Calculated properties

Bi-site Si (Si_{Bi}) in tetragonal zircon VBiO4 [I4_1/amd, No. 141] (1 in 6) was studied in AM05 (remark: doubtful: it includes the strain energy of another functional's geometry), where its ΔE_sub equals 0.2 eV.
A neutral K-site vacancy (VK) in Na2KAsI6 [R3, No. 146] (40-atom cell, from the pure elements) was studied in r2SCAN+D3(BJ), where its formation energy E_f equals 4.3 eV.
Within HSE12s+SOC, Ag2Ca3(100) [P4/mbm, No. 127] (8.0 Å film) (remark: doubtful) is found to have a density of states N(E) averaged over approximately EF ± 0.2 eV of 0.753 states/eV per atom.
Cu6Pt [R-3, No. 148] was studied in PET-OMat-S (machine-learned potential), where its elastic stiffness constant C44 equals 39.81 GPa, its highest Γ-point phonon frequency of the simulation cell equals 222.0 1/cm, its isotropic Poisson ratio (VRH) equals 0.360, its longitudinal sound speed in the polycrystalline material equals 4.487 km/s, its speed of sound (shear waves, polycrystal) equals 2.095 km/s and its θD from the mean sound velocity equals 303.0 K.
Within HSE06, Cu-site Fe (FeCu) in Al4Cu2Rh [Cmmm, No. 65] (1 in 8) is found to have a density of states N(E) averaged over approximately EF ± 0.4 eV of 0.218 states/eV per atom and a DOS spin polarization near EF of -1.58 %.
Within r2SCAN, Se-site As (AsSe) (site 3 of 10) in a sheet of PtSn2Hf2Se10 (10% As) is found to have a work function of 5.8 eV.
Within r2SCAN, a neutral Zn vacancy (next to 3 Au, 4 Cu, 1 Ni and 6 Zn) in NiAuCu2Zn4 [R-3m] (32-atom cell, from the pure elements) is found to have a formation energy E_f of 1.0 eV.
Si-site Sn (SnSi) (site 2 of 3) in Si6CGe5 [C2, No. 5] (1 in 24) was studied in r2SCAN0, where its calculated maximum bandgap in the neighbourhood of the Fermi energy equals 1.445 eV and its calculated energy separation between the highest filled and lowest empty states equals 1.445 eV.
Within rMS-RPBEl, a thin film exposing the (110) face of RhMg2 (about 11 Å thick, with Ti for the outermost Mg) is found to have a density of states N(E) averaged over approximately EF ± 0.2 eV of 0.729 states/eV per atom.
Within r2SCAN+rVV10, CoSrNa2O4(100) [I-4, No. 82] (8.5 Å film) is found to have a magnetic moment of 0.4 μ_B/atom.
Hf-site Nb (NbHf) in Hf2Si [I4/mcm, No. 140] (1 in 16) was studied in MS1, where its density of states N(E) averaged over approximately EF ± 0.4 eV equals 0.428 states/eV per atom.
ZnCaPH(11-20) [P6_3mc, No. 186] (9.9 Å film) was studied in r2SCAN, where its ionization potential equals 4.2 eV.
YFe4As2 [P42/mnm] was studied in MACE-MPA-0 (machine-learned potential), where its elastic stiffness constant C44 equals 63.16 GPa, its isotropic Poisson ratio (VRH) equals 0.303, its longitudinal sound speed in the polycrystalline material equals 4.827 km/s, its speed of sound (shear waves, polycrystal) equals 2.566 km/s and its θD from the mean sound velocity equals 351.4 K.
Within PBEsol, a neutral C interstitial defect (C_{i}) in Ga2Pt3Mg2 [R-3m, No. 166] (28-atom cell) is found to have a density of states N(E) averaged over approximately EF ± 0.4 eV of 0.294 states/eV per atom.
A neutral Ca-site vacancy (VCa) in Ca2NI [P6_3/mmc, No. 194] (32-atom cell, from the pure elements) was studied in r2SCAN+D3(BJ), where its formation energy E_f equals 5.3 eV.
A neutral Y-site vacancy (VY) in SnNi6Y12 [Im-3, No. 204] (38-atom cell, from the pure elements) was studied in LDA (remark: doubtful: it includes the strain energy of another functional's geometry), where its formation energy E_f equals 3.1 eV.
Au2Nb [Cmmm, No. 65] was studied in HSE06, where its density of states N(E) averaged over approximately EF ± 0.4 eV equals 0.251 states/eV per atom.
Within PBEsol, Al2Ge2O7(010) [P2_1/c, No. 14] (14.4 Å film) is found to have an E_vac − E_CBM of 4.8 eV.
A neutral Cs-site vacancy (VCs) (6-fold site) in CuAgCs2O4 [Amm2, No. 38] (32-atom cell) was studied in r2SCAN, where its net spin magnetic moment per cell equals 1 Bohr magnetons and its maximum local spin moment equals 0.082 Bohr magnetons.
Within PET-OMat-S (machine-learned potential), HfAgScS4 [Imma, No. 74] is found to have a compression modulus of 70 GPa.
pyrite-type MgTe2(110) (5.0 Å film) was studied in r2SCAN, where its E_vac − E_CBM equals 3.9 eV.
Within r2SCAN+D3(BJ), Se-site Bi (BiSe) (site 1 of 4) in Sn3Ti2S6Se4 [P3m1, No. 156] (1 in 12) is found to have a lattice parameter a of 3.615 angstrom, a lattice parameter c of 30.49 angstrom and a ΔV/V (per-atom volumes) of 1.091 %.
Within r2SCAN, vanadium-site Co (Co_{V}) in V2CaO4 [I4_1/amd, No. 141] (1 in 8) is found to have a calculated maximum bandgap in the neighbourhood of the Fermi energy of 0.285 eV and a calculated energy separation between the highest filled and lowest empty states of 0.000 eV. When undoped V2CaO4 (calcium ferrite type, Pnma) is measured, the optical gap is 0.07 eV (polycrystal, optical conductivity).
Within TM, Al2AuCa(001) [Cmcm, No. 63] (7.0 Å film) (remark: doubtful: it includes the strain energy of another functional's geometry) is found to have a surface energy of 1.5 J/m^2.